DFT results

According to harmonic transition-state theory on RPBE//rev-vdW-DF2, the reaction Ru(CH2CHCHCH2)(PhEt)* → Ru(cyclo[C(CH2CH2)CHCHCHCHCH])(CH2CHCHCH2)* + H* on Ru(10-15) precovered with 5.9 NH per nm² (1.69 nm² cell, PhEt: ethylbenzene) (remark: the layer rearranges into a higher form than its reference, and a lower one may exist; the barrier may be far too high, as the path may not begin at the reactant's lowest pose; the search may have missed a lower arrangement of the layer; may be too fast, as any rise to the separated fragments isn't counted; the reactant is unbound in this method, so this means little) has a log10 of the forward rate coefficient in s⁻¹ at 200 °C of -3.1, a log10 of the forward rate coefficient in s⁻¹ at 300 °C of -0.5 and a log10 of the forward rate coefficient in s⁻¹ at 400 °C of 1.4.
At the LC-ωPBE-D3(BJ)/SMD//B3LYP-D4 level, the aqueous cleavage of the Si-Si bond of Si(OH)3-Si(SiH3)2GeH3 (a cluster model of SiGe) by F⁻ (3 further explicit waters, etchant at 1 mol/L, associative path) (remark: this method missed its lab check; the change with temperature is unreliable) shows a common logarithm of the transition-state theory (TST) rate per bond per second in 1 molar etchant at 80 °C of 3.4.
According to hybrid DFT (HSE06), W on Hf's site next to interstitial H in monoclinic HfO2 (space group P21/c) (net spin 0 μB at charge +3 and 1 μB at charge +2) (remark: the pair isn't bound at some charges) has a ΔQ (+3/+2) of 1.57 amu^½ Å and a largest single-atom relaxation between charge states +3 and +2 of 0.12 Å.
According to r2SCAN ΔSCF on r2SCAN+rVV10 geometries, a C atom (bonded to H and 2 C; C-C 1.39 Å) of intact adsorbed pyridine on bare amorphous Al2O3 (coverage 0.90 per nm²) (remark: not checked against measurements; one small patch, and a learned potential made the glass; a bond of the surface opens) has an initial-state part of the C 1s shift (relative to C bonded to H and 2 C in gaseous pyridine, 1.39 and 1.39 Å from its heavy neighbours) of 2.26 eV.
According to HISS, Mg_Zn–F_i in IGZO (InGaZnO4) (space group P2/m) (cation-ordered structure, total magnetic moment 2 μB for q = +1 and 1 μB for q = 0, metastable configuration at q = 0) (remark: the same atoms are lower as another defect; the spin is unsure; this method missed its lab check) has a (+1/0) level relative to the valence band maximum of 0.92 eV and a (+1/0) level's depth below the conduction band minimum of 3.13 eV.
At the DFT (r2SCAN) level, an O atom (bonded to 4 Zn; 2.67 Å from the defect) at an O vacancy (charge 0; the missing O was bonded to 1 In and 3 Zn; nearest metals In at 2.1 Å, Zn at 2.2 Å, Zn at 2.5 Å, Zn at 2.7 Å and Zn at 3.1 Å) in amorphous oxide of In and Zn in the atomic ratio 1:5 (remark: not checked against measurements; a learned potential made the glass; it may ionize in a larger cell; with the core hole its sign may differ) shows an initial-state O 1s binding energy relative to the average for oxygen in the defect-free film of 0.13 eV and an initial-state chemical shift of the O 1s XPS binding energy from the same atom's defect-free value of 0.33 eV.
At the r2SCAN-D4//ωB97X-D3(BJ) level, gaseous CoCp(CO)(thf) (name: carbonyl(cyclopentadienyl)(tetrahydrofuran)cobalt) (remark: the singlet is spin-contaminated, so the true gap may differ much; a ground state's spin is unsure) shows a ΔE_elec(singlet − triplet) of 0.10 eV.
According to PBEsol + harmonic transition-state theory on rescaled r2SCAN geometries and vibrations, He migration by the interstitial mechanism in Ta2N (space group P-31m) (in the fastest direction, within the (001) plane) (remark: not checked against measurements; most of the impurity would be trapped at vacancies, so a measured diffusivity would be lower; reaching this path from the most stable site may cost more) has a log10 of the diffusion coefficient in m²/s at 100 °C of -10.0, a log10 of the diffusion coefficient in m²/s at 400 °C of -8.6, a log10 of the diffusion coefficient in m²/s at 800 °C of -7.9, a diffusion E_a (local Arrhenius slope, 400 °C) of 0.23 eV and a common logarithm of the diffusion frequency factor D₀ in m²/s at 400 °C of -6.9.
According to HSE06 on r2SCAN geometries, In2O3 (cubic, Ia-3) with a substitutional As content of 9.5×10²⁰/cm³ (3.12% of In lattice sites) (periodically repeated neutral dopants, site with 6 O neighbors and point symmetry 1, r2SCAN lattice constants of the pristine host, no SOC) (remark: not checked against measurements; another form is close in energy, and other methods may prefer it) has a calculated centroid of the lowest in-gap impurity band above the VBM of 0.07 eV, a calculated lowest in-gap impurity band, lower edge relative to the valence band maximum of 0.04 eV, a calculated E_IB,top − E_VBM for the lowest in-gap impurity band of 0.10 eV, an occupation of the lowest impurity band in the band gap of 100 %, an As character of the lowest in-gap impurity band of 0.0 % and an arsenic-neighbour weight of the lowest impurity band in the gap of 27 %.
At the HSE06-D3(BJ)//r2SCAN+rVV10 level, the etch step (*Ge)(*GeH)2GeH + N2O(g) → (*Ge)(*GeH)GeH-O-*GeH + N2(g) (N2O inserting O into the Ge-Ge chain bond) on H-covered Ge(110) with one adatom bound to each topmost Ge (periodic slab with a lateral area of 1.36 nm²) (remark: its k-points omit Γ, so the gap may be too wide) shows a calculated band gap of the thin slab before the reaction step, including surface states of 2.47 eV, a highest occupied level of the slab relative to the vacuum level before reaction of -5.14 eV, a vacuum-referenced lowest unoccupied eigenvalue of the slab prior to the step of -2.67 eV, a calculated E_g (thin slab with surface states, after the step, any gaseous product desorbed) of 2.44 eV, a slab HOMO energy vs. vacuum after reaction, with any gas-phase product removed of -5.32 eV and a vacuum-aligned lowest unoccupied level of the product slab, free of gaseous products of -2.87 eV.
According to r2SCAN with semicore states, a Zn atom (bonded to 3 O at 1.83 to 1.99 Å) in non-crystalline In–Ga–Zn oxide with [In]:[Ga]:[Zn] = 1:3:2 (defect-free quenched configuration #8) (remark: such values missed their lab check; a learned potential made the glass) has a ⁶⁷Zn quadrupole coupling C_Q (eQV_zz/h) of 49.5 MHz.
At the HSE06 ΔSCF on r2SCAN geometries level, an O atom (neighbours In at 2.13 Å (which has 5 O), In at 2.21 Å (5 O), In at 2.22 Å (6 O), In at 2.23 Å (6 O)) in amorphous In-Zn oxide (In:Zn = 5:1) (defect-free, quenched sample 7) (remark: not checked against measurements; a learned potential made the glass) shows a ΔBE(O 1s) relative to the O mean in the defect-free film of -0.05 eV.
According to DFT (r2SCAN), a missing oxygen atom near the interface of o-HfO2(100) on a-SiO2 (0.3 Å into the orthorhombic HfO2 from interface 1, at a site bonded to 2 Hf + 1 Si, Fermi level at the VBM of orthorhombic HfO2, against O2 molecules) (remark: one site in one model; not checked against measurements) has an E_form(q = +2) of -0.27 eV, an E_form(q = 0) of 5.62 eV, an E_form(q = -1) of 9.80 eV and an E_form(q = -2) of 14.15 eV.
According to DFT (r2SCAN), substitutional Se on the Ti site at the maximum of the generalized stacking fault energy (GSFE) curve for 1/3[-12-10] slip on the (10-10) plane in titanium (Ti) (space group P6_3/mmc) (remark: this method probably overstates the magnetism) has a nearest-neighbor distance of Se on the site nearest the fault plane of 2.628 Å and a Se nearest-neighbour distance far from the fault plane of 2.837 Å.
At the PBEsol on rescaled r2SCAN geometries level, a suspended (110)-oriented film, 1.27 nm in thickness, of titanium aluminide (TiAl) (space group P4/mmm) (hkl in the 4-atom cell basis, number of atomic layers = 9, both surfaces terminated by Al) (remark: not checked against measurements) shows an energy ΔE above the bulk crystal at T = 0 K with Al metal as the reservoir for atoms in excess of stoichiometry of 0.220 eV per atom and a surface energy per nominal area at 0 K (excess atoms referenced to Al metal) of 1.41 J/m2.
According to DD-r2SCAN, Ge_Al–Zn_Al in 2H-aluminum nitride (lowest-energy structure taken separately for each charge) (remark: the pair may not be bound; not checked against measurements) has a relaxation volume for q = -2, E_F at the VBM of 13.5 Å³, a V_rel (q = -2, E_F = CBM) of -0.6 Å³, a gradient of formation energy against tensile biaxial strain, (001) plane, charge -2, p-type limit (E_F at VBM) of -343 meV/%, a minimum ∂E_form/∂ε over orientations, uniaxial tension along [100] with lateral relaxation, charge state -2, Fermi level at E_v of -126 meV/% and a formation energy change per unit tensile strain under [100] uniaxial stress, highest value over orientations, q = -2, E_F at the valence band maximum of -117 meV/%.